r2SCAN+rVV10 with HSE06 band edges predicts that trigonal GaAsO4(01-12) covered by fcc Au(111) (remark: this method failed a lab check: a barrier's change between two metals on one substrate) has an electron barrier of 1.76 eV and a hole barrier of 3.55 eV.
r2SCAN with HSE06 band edges predicts that the AlAs(001)–La interface (remark: this method failed a lab check: a barrier's change between two contacts on one III–V crystal; this method failed a lab check: a barrier's change between two nitrides or other such compounds on Si or Ge) has an electron barrier of 0.246 eV and a hole barrier of 1.75 eV.
r2SCAN+rVV10 with HSE06 band edges gives rhombohedral NaInSe2(01-12) covered by cubic CoAl(110), fit 3 (remark: this method failed a lab check: a barrier's change between two metals on one substrate) an electron barrier of -0.0947 eV and a hole barrier of 1.88 eV.
r2SCAN with hybrid band edges gives a film of a-Hf0.7Sc0.3O1.13N0.48 on GaN (remark: a learned potential made the glass; this method failed a lab check: barrier for electrons) an electron barrier of 0.964 eV.